r²SCAN run on KScHf2O6 in Amm2 finished: harmonic mean of the directional hole effective masses = 1.758 m0
r²SCAN run on In₂GaAl₃As₆ in P3m1, trigonal finished: Debye characteristic temperature from elastic data = 323.7 K